Task: estimate the mBEEF result for ordered Zr₀.₇₅Ti₀.₂₅Sb (No. 187) (P-6m2 order with 0% unlike pairs).
Answer: density of electronic states g(E) within roughly 0.4 eV on either side of the Fermi level 0.562 states/eV per atom

Task: estimate the DFT-HSE06 result for AlGa₄As₃Sb₂ (No. 44) (-0.75% biaxial strain in the (100) plane).
Answer: longest Sb bond length in the first coordination shell 2.609 angstrom and strain component in the direction normal to (100) 0.412 %

Q: What does DFT-r2SCAN give for the barium nickel fluoride Ba₂NiF₆ (No. 164) (remark: doubtful)?
A: The CBM effective mass is 4.96 m_e.

Task: estimate the GAM result for the cadmium mercury sulfide Cd₂HgS₃ (No. 44).
Answer: G_VRH 17.03 GPa, E_VRH 45.44 GPa, ν (Hill average) 0.334, polycrystalline longitudinal elastic wave velocity vl 3.602 km s⁻¹ and S-wave velocity of the polycrystalline material 1.799 km s⁻¹

Task: estimate the PET-MAD-S 1.6 (machine-learned potential) result for the calcium aluminum sulfide CaAl₂S₄ (No. 87).
Answer: G_VRH 20.19 GPa, E_VRH 48.88 GPa, elastic stiffness constant C11 51.58 GPa, elastic stiffness constant C12 8.82 GPa, elastic stiffness constant C13 8.78 GPa and elastic stiffness constant C33 111.5 GPa

Q: What does rVV10 give for Cd2Pb4I11Br (Pm)?
A: The bulk elastic modulus is 18 GPa.

Task: estimate the DFT-PBEsol result for the thallium rubidium tin oxide TlRbSn₂O₃ (No. 166).
Answer: optical absorption threshold at 10 per micron 1.651 eV, 589 nm reflectivity 27.85 %, n(589 nm) 2.791, imaginary part of the refractive index at 589 nm 1.050, n(193 nm) 1.579 and imaginary part of the refractive index at 193 nm 1.206

Task: estimate the MACE-MPA-0 (machine-learned potential) result for intermetallic CoRuAg₁₆ (No. 12).
Answer: G_VRH 30.59 GPa, E_VRH 82.60 GPa, ν (Hill average) 0.350, polycrystalline longitudinal elastic wave velocity vl 3.644 km s⁻¹, S-wave velocity of the polycrystalline material 1.750 km s⁻¹ and Debye temperature ΘD from the average sound velocity 226.0 K

Task: estimate the DFT-PBEsol result for the cesium lanthanum cadmium chloride CsLaCdCl₆ (No. 149).
Answer: volume 36 Å³ per atom

Task: estimate the DFT-PBEsol result for the zirconium vanadium carbide Zr₅VC₆ (No. 12).
Answer: 589 nm reflectivity 46.98 % and n(193 nm) 1.907

Task: estimate the TM result for the cobalt palladium selenide CoPdSe₃ (No. 161).
Answer: calculated bandgap 0.0 eV

Q: What does PET-OMAD-S+D3(BJ) (machine-learned potential) give for the cesium thallium rhodium chloride Cs₂TlRhCl₆ (No. 225)?
A: The lowest zone-centre optic mode frequency (negative when imaginary) is 24.95 1/cm.